First-principles data

## Ti<sub>8</sub>C<sub>4</sub>O<sub>3</sub> (space group C2/m, monoclinic)
r²SCAN results
Fermi-level DOS projected onto Ti 3d orbitals (per eV per Ti atom): 0.70
Fermi-level DOS projected onto C 2p orbitals (per eV per C atom): 0.076
Fermi-level DOS projected onto O 2p orbitals (per eV per O atom): 0.071

## PtCu6Ga2 (space group C2/c)
r²SCAN results
calculated band gap with SOC: 0.00 eV

## K<sub>2</sub>LiPO<sub>4</sub> (space group C2/m, monoclinic)
r²SCAN results
band-gap shift per unit pressure: 144 meV/GPa
calculated ∂E<sub>g</sub>/∂(ln V): -7.12 eV
calculated change in the smallest direct energy gap per unit volumetric strain: -7.12 eV
bulk modulus of elasticity: 49.5 GPa

## Sc<sub>2</sub>HfRu<sub>3</sub> (space group P4/mmm, tetragonal)
r²SCAN results
Sc 3d orbital occupancy per atom: 1.8
scandium 3d band centre (filled states only, Fermi level at zero): -1.76 eV
Hf 5d orbital occupancy per atom: 2.9
hafnium 5d band centre (filled states only, Fermi level at zero): -2.44 eV
Ru 4d orbital occupancy per atom: 7.5
ruthenium 4d band centre (filled states only, Fermi level at zero): -1.82 eV

## MgInSn<sub>4</sub> (space group C2/m, monoclinic)
r²SCAN results
Fermi-level DOS projected onto In 5s orbitals (per eV per In atom): 0.11
Fermi-level DOS projected onto In 5p orbitals (per eV per In atom): 0.29
Fermi-level DOS projected onto Sn 5s orbitals (per eV per Sn atom): 0.078
Fermi-level DOS projected onto Sn 5p orbitals (per eV per Sn atom): 0.46

## CoPt<sub>2</sub>Al<sub>4</sub> (space group R-3m, rhombohedral)
r²SCAN results
net magnetic moment μ: 0.00 μ_B/atom

## Ca5Co3Si4O16 (space group P-1)
r2SCAN+U results
B/G: 2.17
longitudinal sound velocity: 7.17 km/s
transverse elastic wave velocity v<sub>t</sub>: 3.83 km/s
average sound velocity: 4.28 km/s
θ<sub>Debye</sub>: 548 K
minimum lattice thermal conductivity κ<sub>min</sub>: 1.5 W/(m K)

## Li<sub>2</sub>CdRuF<sub>8</sub> (space group Cmmm, orthorhombic)
r²SCAN results
net magnetic moment μ: 0.00 μ_B/atom

## CuB2O4 (space group I-42d)
HSE results
maximum absolute local magnetic moment on Cu (atomic-sphere integration): 0.77 μ_B

## Al2AmSe4 (space group Cccm)
r2SCAN+rVV10 results
remark: One compound that might be among its lowest competing phases, Al5Am9Se21 (structure by analogy, space group R3, with 70 atoms in its primitive cell), went uncalculated, so the energy above the hull may be too low
E_above_hull: 0.0 meV per atom

## Ba<sub>3</sub>Pt<sub>2</sub>Au<sub>4</sub> (space group C2/m, monoclinic)
r²SCAN results
D(E<sub>F</sub>): 0.32 per eV per atom

## CrRhAs2 (space group Pmn21)
r²SCAN results
D(E<sub>F</sub>): 0.38 per eV per atom

## CrPaO5 (space group C2)
r²SCAN results
hole eff. mass (b direction): 2.6 m_0
m<sub>h</sub>* (∥ c): 5.7 m_0

## EuClF (space group P4/nmm, tetragonal)
r²SCAN results
ΔE to next VB (same spin): 0.00 eV

## LaMgInGe<sub>2</sub> (space group P3m1, trigonal)
r²SCAN results
band-gap shift per unit pressure: -12.4 meV/GPa
calculated ∂E<sub>g</sub>/∂(ln V): 0.77 eV
calculated change in the smallest direct energy gap per unit volumetric strain: -2.04 eV
bulk modulus of elasticity: 62.1 GPa

## Co<sub>4</sub>SbAs<sub>3</sub> (space group Pm, monoclinic)
r²SCAN results
avg. Bader vol. (Co): 11.1 Å³
avg. Bader vol. (Sb): 19.1 Å³
avg. Bader vol. (As): 17.1 Å³